Computed values

## Ni5SnSe2 (I4/mmm)
rVV10 results
mean atomic volume: 16 Å³ per atom

## CaNb3O8 (P1), Zr substituting for Nb (site 3 of 3), 1 in 9
PBEsol results
remark: doubtful: it relaxed to a cell whose proportions differ from the given one's by over 8%
near-Fermi-level density of states (DOS, window half-width ≈ 0.4 eV): 0.219 states/eV per atom

## Ag3NO3Se (R3c), Be substituting for N, 1 in 4
HSE06 results
calculated max. energy gap near EF: 1.854 eV
calculated electronic gap between occupied and empty levels: 0.000 eV

## TiNb2Ge6 (C222)
PBEsol results
near-Fermi-level density of states (DOS, window half-width ≈ 0.2 eV): 0.292 states/eV per atom
polycrystalline shear modulus in the Voigt-Reuss-Hill approximation: 115.4 GPa
Hill Young's modulus EH: 275.3 GPa
Hill-averaged Poisson ratio: 0.193
vL (polycrystal): 6.214 km/s
vt (polycrystal): 3.832 km/s

## MoTe2, Cr substituting for Mo in a sheet, 1 in 12
HSE06 results
calculated max. energy gap near EF: 1.418 eV
calculated electronic gap between occupied and empty levels: 1.418 eV

## Hf2Zr5C7 (R-3m)
HSE06 results
near-Fermi-level density of states (DOS, window half-width ≈ 0.4 eV): 0.109 states/eV per atom

## Hf6CN5 (R-3), neutral C monovacancy (V_C), 48-atom cell
PBEsol results
near-Fermi-level density of states (DOS, window half-width ≈ 0.4 eV): 0.262 states/eV per atom

## Sn3Pb5S2Se4Te2 (I4/mmm)
HSE06 results
remark: doubtful
calculated band gap: 0.7 eV

## Ge9Si7 (R3m), neutral Ge monovacancy (V_Ge) (site 5 of 9), 48-atom cell
r2SCAN results
mean outward relaxation of the nearest neighbours around the defect: -0.336 angstrom
maximum host-atom displacement: 0.421 angstrom

## NbVMn2 (P4/mmm), Mg-on-Mn substitution (Mg_Mn), 25% Mg
r2SCAN results
near-Fermi-level density of states (DOS, window half-width ≈ 0.4 eV): 0.655 states/eV per atom

## TaVSi (P-62m), neutral vanadium on the Ta site, 27-atom cell, from the pure elements
WC results
remark: doubtful: it includes the strain energy of another functional's geometry
formation enthalpy: 0.6 eV

## NbSnPb (Cc)
PBEsol results
near-Fermi-level density of states (DOS, window half-width ≈ 0.4 eV): 0.546 states/eV per atom
polycrystalline shear modulus in the Voigt-Reuss-Hill approximation: 48.27 GPa
Hill Young's modulus EH: 124.9 GPa
highest Γ-point phonon frequency of the simulation cell: 223.2 cm-1
energy of mixing ΔE_mix (reference states: NbSn2 and NbPb2, both in space group Fddd): 7.994 meV atom⁻¹
Hill-averaged Poisson ratio: 0.293

## Sc3InGaN5 (Imm2), Al-on-In substitution (Al_In), 1 in 5
r2SCAN0 results
remark: doubtful: the cell isn't fully relaxed
calculated max. energy gap near EF: 3.136 eV
calculated electronic gap between occupied and empty levels: 3.136 eV

## CdZn5Te6 (Cm)
r2SCAN results
average distance between Zn and its 4 nearest neighbours: 2.657 angstrom

## LiTlCl4 (C2/m), free-standing 2D crystal, 1 layer
HSE06+BSE results
binding energy of the first direct exciton: 1.966 eV
EX (lowest bright state): 1.898 eV

## Zn2Sn2NAs3 (C2)
HSEsol results
calculated max. energy gap near EF: 0.358 eV
calculated electronic gap between occupied and empty levels: 0.358 eV

## MgV4S8 (F-43m)
r2SCAN results
highest spin magnetic moment among all atomic sites: 1.491 μB

## plutonium oxychloride (P4/nmm)
HSE06 results
total magnetic moment per atom: 1.7 μB/atom

## CsNaPH (P3m1)
HSE06 results
unit cell dimension a: 5.105 angstrom
length of lattice vector c: 4.908 angstrom
mass per unit volume: 2.817 g cm⁻³
mean NN distance: 2.240 angstrom
average distance between Na and its 6 nearest neighbours: 3.114 angstrom

## Sr2CaI6, neutral Ca monovacancy (V_Ca) in a sheet, 45-atom cell
LDA results
electron affinity (EA): 6.0 eV

## InYAl2N4 (P3m1), Si-on-Al substitution (Si_Al) (site 1 of 2), under +3% of biaxial strain in the (0001) plane (on the ordered crystal's own axes), 1 in 8
PBEsol results
unit cell dimension a: 3.472 angstrom
length of lattice vector c: 10.52 angstrom
mean dopant–neighbour distance over the 4 closest atoms: 1.837 angstrom
change in average atomic volume: -0.752 %

## CdAt2 (R-3m), free-standing 2D crystal, 1 layer
LDA results
calculated band gap: 1.8 eV

## Pd5Al6 (C2/m), Si-on-Al substitution (Si_Al) (12-fold site), 1 in 30
PBEsol results
ΔE_sub: 0.8 eV

## orthorhombic tungsten diphosphide, Ag-on-W substitution (Ag_W), 8.33% Ag
r2SCAN results
unit cell dimension a: 3.187 angstrom
unit cell dimension b: 11.26 angstrom
length of lattice vector c: 5.019 angstrom
mean dopant–neighbour distance over the 7 closest atoms: 2.610 angstrom
change in average atomic volume: 1.516 %